Simulation summary

Calculations on Ir4P3N5 in P1 with SevenNet-l3i5 (machine-learned potential) yield an energy of formation of 0.11 eV/atom.

With SOGGA, we obtain for the (110) surface plane of NbW in Amm2, orthorhombic (t$_{film}$ = 7.8 Å) a work function of 3.95 eV.